According to hybrid DFT (HSE06), Ba3CaBiTe2Br (Immm) (remark: doubtful: the cell and its end members may not have kept one structure) has a mixing enthalpy with respect to I4/mmm Ba4BiTe2Br and I4/mmm Ca4BiTe2Br of 36.16 meV per atom.